When Ti4VCN4 (R3m, rhombohedral) is calculated with r²SCAN (remark: doubtful: it includes the strain energy of another functional's geometry), the formation energy is -1.6 eV/atom. We ran GGA-PBE on Y2GaSc9N12 (C2/m) and found that its formation energy is -1.7 eV/atom.